Computed values

According to r2SCAN+rVV10, the cesium lutetium sulfide CsLuS₂ in No. 166 (remark: doubtful: it includes the strain energy of another functional's geometry) has a ΔE_f of -2.2 eV per atom.
At the DFT (r2SCAN) level, zirconium disulfide (ZrS₂) in No. 14 shows a ΔE_f of -1.8 eV per atom. When ZrS2 (hexagonal, P-3m1) is measured, the formation enthalpy is -577.4 kJ/mol (298 K).
At the PET-OMAD-S (machine-learned potential) level, MoSi7C8 in R3m shows a ΔE_f of -0.1 eV per atom.
According to PET-MAD-S 1.6+D3(BJ) (machine-learned potential), TaNb3P4 in C2 has a ΔE_f of -1.1 eV per atom.
According to MACE-MPA-0+D3(BJ) (machine-learned potential), HfPtS4 in P2/m has a ΔE_f of -1.0 eV per atom.
According to DFT-PBEsol, intermetallic TiWAl₂Sn₂ in No. 9 has a ΔE_f of 0.0 eV per atom.
According to DFT-PBE, the tungsten molybdenum germanide W₂MoGe₆ in No. 21 has a ΔE_f of 0.1 eV per atom.
At the DFT-PBE level, Cs6 Cu2 O1 S1 in No. 164 (remark: doubtful: it includes the strain energy of another functional's geometry) shows a ΔE_f of -0.4 eV per atom.
At the BLYP level, FeAl in Pm-3m (remark: doubtful: it includes the strain energy of another functional's geometry) shows a ΔE_f of -0.3 eV per atom. In experiments on FeAl (Pm-3m), the formation enthalpy is -50 kJ/mol (B2).
At the DFT-PBE level, ordered Ta₀.₅Nb₀.₅C in No. 187 (remark: doubtful: it includes the strain energy of another functional's geometry) shows a ΔE_f of -0.2 eV per atom.
According to PET-MAD-S 1.6 (machine-learned potential), AuGe2 in Fm-3m has a ΔE_f of 0.2 eV per atom.
According to PW91, wurtzite MgSe in P63mc (remark: doubtful: it includes the strain energy of another functional's geometry) has a ΔE_f of -1.3 eV per atom. Measurements on MgSe (phase not stated) find a formation enthalpy of -1.414 eV/atom.
At the DFT-PBE level, the lead molybdenum tungsten oxide Pb₂MoWO₈ in No. 82 shows a ΔE_f of -1.9 eV per atom.
At the DFT (LDA) level, the gallium vanadium carbide GaVC₂ in No. 160 (remark: doubtful: it includes the strain energy of another functional's geometry) shows a ΔE_f of 0.5 eV per atom.
At the MACE-MPA-0 (machine-learned potential) level, TiSiC2 in P63mc shows a ΔE_f of -0.1 eV per atom.
According to revPBE+D3(BJ), Cl4 H2 Mg3 in No. 139 (remark: doubtful: it includes the strain energy of another functional's geometry) has a ΔE_f of -1.2 eV per atom.